Computed values

| crystal | symmetry | system | functional | remark | result |
|---|---|---|---|---|---|
| conversion of adsorbed CCHC to adsorbed CHC plus an adsorbed C atom on the (131) surface of C54-type TiSi2 (Si/Ti-terminated, a < b < c) | - | - | harmonic transition-state theory on r2SCAN+rVV10//rev-vdW-DF2 | the same calculation in rev-vdW-DF2 missed its lab check on barriers; the surface itself rearranges; the barrier may be too low, as DFT didn't follow the whole path | log10 of the backward rate constant in s⁻¹ (300 °C, per site at unit coverages) 4.4 |
| amorphous In-Ga-Zn-O (In:Ga:Zn = 1:2:1) | - | Ga atom (bonded to 4 O; 2.69 Å from the defect) at interstitial H (charge +1; as a hydroxyl; nearest metals Ga at 2.4 Å, Ga at 2.4 Å, Zn at 2.4 Å, Ga at 2.7 Å and Zn at 2.9 Å) | r²SCAN | such values missed their lab check; a learned potential made the glass | quadrupole coupling C_Q of ⁷¹Ga -7.0 MHz; field-gradient asymmetry η 0.81 |
| wurtzite GaN doped with 33.3% Nd on the cation sites | - | fully relaxed Ga32Nd16N48 supercell, one special quasi-random structure | r²SCAN | the same calculation in HSE06 missed its lab check; 4f levels left out | calculated band gap (counting any defect levels) 1.79 eV |
| isolated neutral H–H atom pair | - | vs. Ecm, classical scattering on the repulsive part of V(r), lowest state found | scalar-relativistic PBE0 | not checked against measurements | momentum-transfer cross section (at 100 eV) 0.0539 Å² |
| reaction [TaF3(OH)2(H2O)] + HF ⇌ [TaF4(OH)(H2O)] + H2O in aqueous solution | - | - | PBE0-D3(BJ)/SMD//B3LYP-D4 with no outer waters | not checked against measurements, and ωB97M-V/SMD's mean absolute error on binding constants is 8.1 log units | log10 of the equilibrium constant at 25 °C 8.2 |
| I2 intrinsic stacking fault on (0001) in a random hcp Ru0.833Ir0.167 alloy | - | local composition same as the bulk alloy (unsegregated) | PBEsol on r2SCAN geometries | the same calculation in r2SCAN missed its lab check | fault energy 573 mJ/m² |
| low-density amorphous structure of InGaZnO4 at 4.75 grams per cubic centimetre | - | O atom (bonded to 1 In, 1 Ga and 1 Zn; 3.09 Å from the defect) at interstitial H (charge -1; as a hydroxyl; nearest metals Zn at 2.4 Å, In at 2.7 Å, Ga at 3.0 Å, Zn at 3.4 Å and Zn at 4.0 Å) | LAK on r2SCAN geometries | such values missed their lab check; a learned potential made the glass; metals trap two of the electrons, and in HSE06 such forms are almost never as stable as charge +1; includes a lasting rearrangement of the glass; the sign means little, as η is near 1 | quadrupole coupling C_Q of ¹⁷O 5.06 MHz |
| TiCl4 adsorbed on bare MgO(100) | - | coverage 0.71 per nm², intact | r2SCAN+rVV10 | not checked against measurements; a bond of the surface opens | adsorption energy (negative if bound) -2.31 eV |
| amorphous Si2N2O terminated with 1.7 NH2, 3.4 OH and 3.4 NH groups per nm² | - | etch step (*NH)2(*O)Si(OH) + HF(g) → (*NH)(*O)SiF(OH) + *NH2 (HF breaking the Si-N back bond, with a neighbouring group of the surface as the proton's relay), Si center, neighbors before reaction O (1.62 Å), O (1.66 Å), N (1.70 Å) and N (1.73 Å), scission of the 1.70 Å bond, 1.18 nm² cell | HSE06-D3(BJ)//r2SCAN+rVV10 | its edge-sharing tetrahedra may be unusually reactive; one patch of a glass that a learned potential made; one site of one small amorphous model; the surface is metastable, as it has a lower form | calculated gap of the thin slab with its surface states (with the products adsorbed) 5.22 eV |
| the gas-phase dissociation SnH2I2⁺ → SnH2I + I⁺ | - | - | ωB97M-V//ωB97X-D3(BJ) | not checked against measurements | dissociation energy at 0 K 3.78 eV |
| bare TiN(100) | - | reaction [Cl]* + Ru(EtCp)2 → EtCp* + [Cl]Ru(EtCp) (Ru(EtCp)2 = bis(ethylcyclopentadienyl)ruthenium) at a full inhibitor layer of dichlorodimethylsilane (bound by SiMe2Cl2 → SiC2H6Cl* + Cl*; 1.7 per nm²), 1.78 nm² cell, gas at 10 Pa | transition-state theory on rev-vdW-DF2//r2SCAN+rVV10 | not checked against measurements; no saddle was found; the products lie above the transition state; with estimated vibrations | log10 of the reaction probability per collision (250 °C) -31.2 |
| the gas-phase reaction PH2(iBu) → PH3 + Me2C=CH2 | - | - | PBE0-D3(BJ) | not checked against measurements | activation enthalpy at 298 K (one step) 275.9 kJ/mol; activation entropy at 298 K and 1 bar (one step) 2 J/(mol K) |
| pseudomorphic Co on Ti(0001) | - | 2 monolayers | r2SCAN+rVV10 | the slab's magnetism may be an artefact | work function 4.26 eV; shortest distance from the first layer to substrate Ti 2.51 Å; magnitude of the top layer's Hirshfeld spin moment per atom 2.09 μB; top layer's d-band centre relative to the Fermi level -1.76 eV |
| bare W(110) slab | - | Ru atom (bonded to 7 C, and to 3 W of the surface) of intact adsorbed (2,4-dimethylpentadienyl)(ethylcyclopentadienyl)ruthenium, coverage 0.88 × 10¹⁴ cm⁻² | r2SCAN ΔSCF on r2SCAN+rVV10 geometries | its lab check passed, but had no case like this; partly dissociated, with a bond stretched by over 18%; its calibration, in a metal, may not carry over; less sure for a transition metal in a compound | core-level Ru 3d5/2 binding energy (from the Fermi level, calibrated to one measured line) 280.07 eV |
| reaction of MoH* with H* forming Mo* and H2* on Mo(321) | - | - | RPBE//rev-vdW-DF2 | probably too high; no saddle, and the path may rise further | energy of the proposed path's top above the separately adsorbed reactants 1.06 eV |
| O vacancy decorated with 2 Cl near the interface of amorphous SiO2 on amorphous InGaZnO4 (model no. 2) | - | depth in a-InGaZnO4 = 0.5 Å, relative to interface 1 | HSE06 | one site in one model | net spin moment (charge state 0) 0.00 μB |
| a-InGaO (In:Ga = 1:5) | - | Ga atom (neighbours O at 1.82, 1.84 and 1.86 Å; nearest metal Ga at 3.00 Å; 1.66 Å from the defect) with the most spin in its sphere at an O vacancy (charge +1; the missing O was bonded to 1 In and 2 Ga; nearest metals Ga at 1.7 Å, In at 1.9 Å, Ga at 2.3 Å, Ga at 3.2 Å and Ga at 3.4 Å) | LAK on r2SCAN geometries | a learned potential made the glass; this form is never the stable one in HSE06 | net s spin on the atom (in its PAW sphere) 0.076 electrons; net p spin on the atom (in its PAW sphere) 0.093 electrons; net d spin on the atom (in its PAW sphere) 0.015 electrons |
| aqueous cleavage of the Hf-O bond of Hf(OH)3-OTi(OH)3 (a cluster model of doped or mixed HfO2) by water | - | extra explicit H2O: 3, medium: pure water, reaction: hydrolysis | PBE0-D3(BJ)/SMD//B3LYP-D4 | this method missed its lab check; includes the metal's uptake of water; the metal may hold too few waters; forms with a further bridge, which can be much lower, were left out | Gibbs energy of the reactant complex relative to the separated reactants (25 °C) -48.5 kJ/mol; Gibbs energy of the transition state relative to the separated reactants (Hf-O breaks, 25 °C) 18.5 kJ/mol; Gibbs energy of the product complex relative to the separated reactants (25 °C) -12.7 kJ/mol |
| dissociative electron capture by gaseous GeOI to give GeO⁻ and atomic iodine | - | - | B2GP-PLYP-D3(BJ)//ωB97X-D3(BJ) | not checked against measurements | thermochemical threshold energy at 0 K 0.01 eV |
| Pd2Tl | Pnma | r2SCAN structure, axes b < a < c | HSE06 | - | mean Fermi velocity 8.25 ×10⁵ m/s |
| amorphous In-Ga-Zn-O (In:Ga:Zn = 1:3:6) | - | In atom (bonded to 6 O at 2.12 to 2.36 Å), melt-quench model no. 3, without defects | r2SCAN with semicore states | such values missed their lab check, which had only other elements; a learned potential made the glass | quadrupole coupling C_Q of ¹¹⁵In -195 MHz |
| the gas-phase dissociative electron attachment e⁻ + HfI2 → HfI + I⁻ | - | - | ωB97M-V//ωB97X-D3(BJ) | not checked against measurements; spin-contaminated | thermochemical threshold energy at 0 K 0.80 eV |
| aqueous-phase scission of the indium–arsenic bond in In(OH)2(H2O)-AsH2 (a molecular model for InAs) by HBr | - | 3 additional explicit water molecules, 1 M preassociated etchant, incoming ligand binds to the metal first | ωB97M-V/SMD//B3LYP-D4 | this method missed its lab check; the metal has fewer neighbors than in many solids, so may react far more easily than its film; the metal may hold too few waters; ωB97M-V's barriers on metals are below measured ones | Gibbs energy barrier at 25 °C (largest rise from the reactants or any minimum reached first) 102.7 kJ/mol; log10 of the Eyring rate per bond in s⁻¹ (25 °C, 1 mol/L of preassociated etchant) -5.2 |
| MoF6 adsorbed on α-cristobalite SiO2(101) with a mixed termination of 2.4 trimethylsiloxy and 2.4 OH nm⁻² | - | molecular adsorption, coverage 0.61 nm⁻² | rev-vdW-DF2//r2SCAN+rVV10 | not checked against measurements; one of several forms of this termination | adsorption energy (negative if bound) -0.23 eV |
| the asymmetric 34.3° tilt grain boundary about [110], (-6 6 5)/(1 -1 -3) in CsCl-type RuAl | - | - | RPBE | not checked against measurements | grain boundary energy 1.6 J/m² |
| cubic zinc-blende Al0.83Sc0.17N with 16.7% of the cations substituted by Ga | - | fully relaxed Al32Sc8Ga8N48 supercell, one special quasi-random structure | HSE06 on r2SCAN+rVV10 geometries | not checked against measurements | energy relative to the wurtzite phase 70.9 meV per formula unit |
| a shorted capacitor of wurtzite GaN (0001) between Au(111) electrodes | - | 8 cation planes thick, fcc Au strained to fit the film, abrupt single-domain model | r2SCAN+rVV10 | not checked against measurements | out-of-plane electric field in the film (negative if it opposes the polarization) -4.5 MV/cm |
| surface decomposition of MoO2Br2* to MoO2Br* + Br* on the Si termination of Mo3Si(110) | - | - | harmonic transition-state theory on optB88-vdW//rev-vdW-DF2 | the same calculation in rev-vdW-DF2 missed its lab check on barriers; it probably has a faster way to split | log10 of the forward rate constant in s⁻¹ (200 °C) 8.2; log10 of the forward rate constant in s⁻¹ (300 °C) 9.0; log10 of the forward rate constant in s⁻¹ (400 °C) 9.7; log10 of the backward rate constant in s⁻¹ (300 °C, per site at unit coverages) 8.8; log10 of the reaction probability per collision from the gas (300 °C) 0.0 |
| gas-phase dissociative electron attachment e⁻ + WF5(NEt2) → WF5⁻ + NEt2 | - | - | ωB97M-V//ωB97X-D3(BJ) | not checked against measurements | thermochemical threshold energy at 0 K 0.63 eV |
| Hf2Au | I4/mmm | r2SCAN structure | PBEsol + Boltzmann transport with a constant mean free path | not checked against measurements | transverse orbital magnetoresistance Δρ/ρ (averaged over three axes, with field times mean free path at 100 T nm) 0.69 %; transverse orbital magnetoresistance Δρ/ρ (averaged over three axes, with field times mean free path at 1000 T nm) 26 %; longitudinal orbital magnetoresistance Δρ/ρ (averaged over three axes, with field times mean free path at 100 T nm) 0.56 %; longitudinal orbital magnetoresistance Δρ/ρ (averaged over three axes, with field times mean free path at 1000 T nm) 16 % |
| NiSiY | Pnma | relaxed using the r2SCAN functional, b the shortest axis and c the longest | HSE06 | - | mean Fermi velocity 5.18 ×10⁵ m/s |
| reaction of the HF2⁻ anion with SiH2(OH)–GeH3 (model compound for SiGe) that cleaves the Si–Ge linkage in water | - | 3 added explicit waters, c(etchant) = 1 mol/L, along the associative path | LC-ωPBE-D3(BJ)/SMD//B3LYP-D4 | this method missed its lab check | Gibbs energy of the product complex relative to the separated reactants (25 °C) -81.8 kJ/mol |